Calculated properties

r²SCAN gives AgCNSe (space group Pnnm, No. 58) an electron effective mass of 0.51 m0.
LDA predicts that ScAl3N4 (space group R3m, No. 160) (-0.75% (11-20) biaxial strain) (remark: doubtful) has an electron effective mass of 1.06 m0.
PET-OMat-S (machine-learned potential) predicts that Na2AgTlF6 (space group R3, No. 146) (5 GPa) has a mean atomic volume of 14.3 Å³ per atom.
r²SCAN gives WCr10 (space group C2/m, No. 12) a mean atomic volume of 11.8 Å³ per atom.
r²SCAN+D4 predicts that zinc-blende cadmium monosulfide (space group F-43m, No. 216) (+0.75% shear, axes [110] and [001]) has a hole eff. mass (directional harmonic avg.) of 0.352 m0, a strain energy Es of 0.107 meV atom⁻¹ and a shear stress component of 0.191 GPa. In experiments on unstrained CdS (P63mc), the hole mass is 0.8 m_e (density-of-states).
HSE06 predicts that Ta2Mn4GeSi (space group P4/mmm, No. 123) (lattice fixed to that of V2Mn4GeSi) has a calculated band-gap energy of 0.00 eV.
rVV10 gives C9H7Sb3 (space group P-1, No. 2) a crystal density of 3.296 g/cm3, a ⟨dNN⟩ of 1.329 Å, an a of 3.518 Å, a lattice parameter b of 9.654 Å, a unit-cell parameter c of 15.27 Å and a first-shell ⟨d⟩ at the Sb site of 2.180 Å.
PBE0 predicts that Lu3CuSiSe7 (space group P63, No. 173) has a calculated band-gap energy of 3.30 eV.
r²SCAN+D3(BJ) gives C12H8AgN5S3 (space group C2, No. 5) a mean atomic volume of 12.6 Å³ per atom.
HSE06 gives TiPdNi4 (space group F-43m, No. 216) a mean density of states in a window of roughly ±0.2 eV centred on EF of 0.403 states/eV per atom.
rev-vdW-DF2 predicts that HfTiVSe6 (space group Cm, No. 8) (+3% uniaxial strain parallel to [010]) has a net spin moment of 0.13 Bohr magnetons per atom.
r²SCAN+rVV10 predicts that C4Cl3CoO4Ge (space group R3, No. 146) (1.5 GPa) has a mean atomic volume of 17.0 Å³ per atom.
rev-vdW-DF2 gives Sn3Ti2Se7Te3 (space group P3m1, No. 156) a mean atomic volume of 26.1 Å³ per atom.
r²SCAN gives Co6CuAu (space group P2/m, No. 10) a ΔEf of 0.16 eV/atom.
PBEsol predicts that Hf2NbNi4Ge4 (space group Immm) has an incompressibility of 184 GPa.
MACE-MPA-0 (machine-learned potential) predicts that Ni4Ag5Cu (space group P4/mmm, No. 123) has a G_VRH of 45.90 GPa, a VRH Young's modulus of 121.6 GPa, a C11 of 195.7 GPa, a C12 of 59.64 GPa, a C13 of 99.65 GPa and a C33 of 135.3 GPa.
PET-MAD-S 1.6 (machine-learned potential) gives BaSrAgP (space group F-43m, No. 216) a vL (polycrystal) of 3.581 km s⁻¹, a shear sound speed (polycrystalline) of 1.983 km s⁻¹ and an elastic Debye temperature θD of 213.5 K.
HSE06 predicts that TaMnSe5 (space group P21/m) (-0.75% uniaxial strain along [010]) (remark: not the ground state) has a calculated band-gap energy of 0.00 eV.
r²SCAN+D3(BJ) predicts that C6H3I2NSe3 (space group P-1, No. 2) (-1.5% uniaxial strain parallel to [010]) has an a of 7.280 Å, a lattice parameter b of 7.988 Å, a unit-cell parameter c of 10.03 Å, a crystal density of 3.551 g/cm3, a ⟨dNN⟩ of 1.484 Å and a shortest I nearest-neighbour distance of 2.106 Å.
DD-r²SCANH predicts that NaZrPO5 (space group C2/c, No. 15) (+1.2% (001) biaxial strain) has a calculated lowest direct bandgap of 7.458 eV and a median of the energy distribution of optical transitions of 13.77 eV.
r²SCAN predicts that Co2AlInO8 (space group P-1) (on the lattice of Ir2AlInO8) has a mean density of states in a window of roughly ±0.4 eV centred on EF of 0.393 states/eV per atom, a spin polarisation of the electronic states near the Fermi level of -92.13 % and a maximum local spin moment of 0.868 μB.
HSE06+D3(BJ) gives AsSe2 (space group R-3m) a ΔEf of 0.02 eV/atom.
HSE06 gives Cd2HgS2Te (space group Cm) an a of 14.36 Å, a lattice parameter b of 4.330 Å, a unit-cell parameter c of 6.103 Å, a crystal density of 5.962 g/cm3, a ⟨dNN⟩ of 2.601 Å and a β (conventional cell) of 115.0 degrees.
r²SCAN predicts that Ba3RhC3N3 (space group P63/m, No. 176) has a mean atomic volume of 21.6 Å³ per atom.
HSE06 gives YScAu2Ge2 (space group P3m1, No. 156) (remark: doubtful: it includes the strain energy of another functional's geometry) a ΔEf of -0.86 eV/atom.
HISS gives C6H10S2 (space group P21/c) (+0.75% biaxial strain in the (001) plane) an electron effective mass of 0.83 m0.
PBEsol predicts that ZnGaAlSe3Te (space group P1) has a hole eff. mass (directional harmonic avg.) of 0.281 m0.
PBEsol predicts that MnBr2 (space group P4/nbm) has a mean atomic volume of 24.5 Å³ per atom.
PET-OMAD-S (machine-learned potential) gives In4SSe5 (space group C2/m, No. 12) a ΔEf of -0.45 eV/atom.
PBEsol predicts that Mg4Ge3Se5Te2 (space group R3m, No. 160) has a hole eff. mass (directional harmonic avg.) of 0.939 m0.
rev-vdW-DF2 predicts that Hg2STe (space group R3m) has a mean density of states in a window of roughly ±0.2 eV centred on EF of 0.098 states/eV per atom.
MACE-MPA-0 (machine-learned potential) predicts that VPd7 (space group Fm-3m, No. 225) has a lowest zone-centre optic mode frequency (negative when imaginary) of 39.45 cm⁻¹.